compound	symmetry	system	functional	remark	Sharvin conductance per unit width with E$_{F}$ shifted by -0.2 eV [G₀/nm]	Sharvin conductance per unit width with E$_{F}$ shifted by -0.1 eV [G₀/nm]	Sharvin conductance per unit width with E$_{F}$ shifted by +0.1 eV [G₀/nm]	Sharvin conductance per unit width with E$_{F}$ shifted by +0.2 eV [G₀/nm]
tungsten carbide	P-6m2	self-supporting film (orientation (0001), thickness 1.28 nm), conduction along [11-20] at 300 K, ordered array of 6.8 chlorine adatoms per nm² on the upper face of 9 atomic layers ending in tungsten on both sides	PBEsol on rescaled r2SCAN geometries	not checked against measurements; the adsorbed atoms are so close that they probably repel and overlap	5.72	5.93	6.21	6.70